First-principles data

Within GAM, hexagonal KGaSi in P-6m2 is found to have an elastic stiffness coefficient c<sub>33</sub> of 46.18 GPa, an elastic stiffness coefficient c<sub>44</sub> of 10.78 GPa, a Poisson's ratio (Voigt–Reuss–Hill average) of 0.209, a polycrystalline longitudinal sound velocity of 4.915 km/s, a transverse acoustic velocity v<sub>T</sub> in polycrystalline form of 2.980 km/s and a Debye temperature from elastic constants of 322.0 K.

CdSnSb2 in I-42d (-2.4% biaxial strain in the (100) plane) was studied in HSE, where its calculated lowest direct bandgap equals 0.222 eV, its energy relative to the unstrained structure equals 7.919 meV per atom and its avg. in-plane stress (+ = tension) equals -1.553 GPa.

Within SCAN+rVV10, tetragonal ordered MnIn<sub>0.5</sub>Al<sub>0.5</sub> in P4/mmm is found to have a magnetic moment per atom of 1.7 μB per atom.

Mg5S3SeTe in R3m was studied in MACE-MPA-0 (machine-learned potential), where its E<sub>form</sub> equals -1.2 eV/atom.

rhombohedral MgLu<sub>2</sub>HfO<sub>6</sub> in R-3 was studied in GGA-PBEsol, where its lowest zone-center optical phonon frequency (negative if imaginary) equals 109.3 cm-1, its orientationally averaged electronic relative permittivity ε<sub>r</sub>,∞ equals 4.171, its static refractive index n(0) averaged over directions equals 2.042 and its birefringence (n<sub>e</sub> − n<sub>o</sub>) equals -0.251.

Within r²SCAN, orthorhombic Ir<sub>3</sub>Mg in Cmmm is found to have an electronic density of states near the Fermi level (within about 0.2 eV) of 0.726 states/eV per atom, a mean Fermi velocity ⟨v<sub>F</sub>⟩ of 5.252 10⁵ m/s, an unscreened plasma energy averaged over polarisation directions of 7.117 eV and a direction-averaged ρλ of 6.743 10⁻¹⁶ Ω m².

tetragonal BaCuSn<sub>3</sub> in I4mm was studied in GGA-PBEsol, where its ρ<sub>0λ</sub> within the basal plane equals 16.38 10⁻¹⁶ Ω m², its ρλ along the c-axis equals 74.10 10⁻¹⁶ Ω m², its Poisson's ratio (Voigt–Reuss–Hill average) equals 0.300, its polycrystalline longitudinal sound velocity equals 3.550 km/s, its transverse acoustic velocity v<sub>T</sub> in polycrystalline form equals 1.898 km/s and its Debye temperature from elastic constants equals 213.1 K.

rhombohedral LaRhH<sub>6</sub> in R-3m was studied in r²SCAN, where its E<sub>form</sub> equals -0.5 eV/atom.

tetragonal CuCd<sub>2</sub>AlS<sub>4</sub> in I-4 was studied in B3PW91, where its average volume per atom equals 22 A^3/atom.

Within r2SCAN+D3(BJ), trigonal InGeO<sub>3</sub> in P-31m is found to have an E<sub>form</sub> of -1.7 eV/atom.

monoclinic YAgSn<sub>2</sub>S<sub>4</sub> in P2/m (+1% uniaxial strain along [001]) was studied in PET-OMat-S (machine-learned potential), where its energy relative to the unstrained structure equals 0.542 meV per atom and its σ (uniaxial, tension positive) equals 0.785 GPa.

Within GGA-PBEsol, orthorhombic Ta<sub>2</sub>HfC<sub>3</sub> in Immm (on the lattice of Ta2TiC3) is found to have an electronic density of states near the Fermi level (within about 0.2 eV) of 0.261 states/eV per atom, an unscreened plasma energy averaged over polarisation directions of 7.032 eV and a direction-averaged ρλ of 8.704 10⁻¹⁶ Ω m².